[r²SCAN] TlCu18In9Ga8O36 (space group P-3m1, #164): calculated band gap with SOC = 0.62 eV
[HSEsol] Mg8Hg3SnTe12 (space group Cm): calculated band gap with SOC = 0.79 eV, ρ = 5.01 g cm⁻³, signed distance to the hull of all other phases (positive above) = 51 meV per atom
[r2SCANh] Li3ZrNbTe2O12 (space group P1, #1): calculated band gap with SOC = 3.68 eV, ρ = 5.21 g cm⁻³, signed distance to the hull of all other phases (positive above) = 9 meV per atom
[HSE] Ba18Y11BiMo6O54 (space group C2/m): calculated band gap with SOC = 0.84 eV
[HSE] Li2Tl3AgIn6Se12 (space group Cm, #8): calculated band gap with SOC = 1.04 eV
[HSE06+D3] (NH4)8(SeO3I)(IO4)7 (space group P1): calculated band gap with SOC = 2.87 eV, ρ = 3.15 g cm⁻³, signed distance to the hull of all other phases (positive above) = 387 meV per atom
[HSE] Rb4Dy3BiO8 (space group P63/mmc) (remark: 4f levels left out): calculated band gap with SOC = 3.52 eV
[HSE] MgAl6GeP8 (space group Pmn2_1, #31): calculated band gap with SOC = 2.07 eV
[HSE] Ti16Ge8O47Te (space group P1): calculated band gap with SOC = 3.23 eV, ρ = 2.60 g cm⁻³, signed distance to the hull of all other phases (positive above) = 67 meV per atom
[HSE] CuIn5Al4F30 (space group P-1): calculated band gap with SOC = 4.16 eV
[r2SCANh] BiRhSn6Ge16O48 (space group P1, #1): calculated band gap with SOC = 1.34 eV, ρ = 5.19 g cm⁻³, signed distance to the hull of all other phases (positive above) = 100 meV per atom
[HSE] SrBi4ZnO12 (space group P2_1/m, #11): calculated band gap with SOC = 2.30 eV
[HSE] Ca12PbO13 (space group I4/m): calculated band gap with SOC = 2.76 eV, ρ = 4.05 g cm⁻³, signed distance to the hull of all other phases (positive above) = 32 meV per atom
[HSE] CuZnAl2GeSi2BN8 (space group Pc, #7): calculated band gap with SOC = 3.75 eV, signed distance to the hull of all other phases (positive above) = 99 meV per atom
[r2SCANh] Cu16In8Al7SbS32 (space group P-4): calculated band gap with SOC = 1.57 eV, ρ = 4.23 g cm⁻³, signed distance to the hull of all other phases (positive above) = 22 meV per atom
[r2SCANh] TlCu14In7Ga6O28 (space group P-3): calculated band gap with SOC = 1.43 eV, ρ = 6.58 g cm⁻³, signed distance to the hull of all other phases (positive above) = 67 meV per atom
[HSE] ordered NaIn0.5Ga0.5Ge2N4 (space group Pc, #7): calculated band gap with SOC = 2.95 eV
[r2SCANh] Ge6Si6AsS26 (space group P1, #1): calculated band gap with SOC = 1.38 eV, ρ = 2.76 g cm⁻³, signed distance to the hull of all other phases (positive above) = 41 meV per atom
[HSE] K8Sr8PbSn7HCl38F (space group P1, #1): calculated band gap with SOC = 3.58 eV
[r2SCANh] Nb7TcB8O32 (space group I-42m, #121): calculated band gap with SOC = 2.16 eV, ρ = 5.30 g cm⁻³, signed distance to the hull of all other phases (positive above) = 36 meV per atom
[HSE] ordered In0.9375Ga0.0625N (space group P3m1, #156): calculated band gap with SOC = 0.79 eV
[r2SCAN+U] Cs3GaNb4W4O24 (space group P1, #1): calculated band gap with SOC = 1.85 eV
[r²SCAN] Ga8Ti7OsO28 (space group P1): calculated band gap with SOC = 1.11 eV
[HSEsol] Mg12Cd5Zn12GeSe30 (space group Cm, #8): calculated band gap with SOC = 1.50 eV, ρ = 4.54 g cm⁻³, signed distance to the hull of all other phases (positive above) = 41 meV per atom